First-principles data

Compound	Space group	Method	Density [g/cm³]	Cohesive energy [eV/atom]
LiHfIrSn	F$\bar{4}$3m	DFT (PBE)	12.21	5.36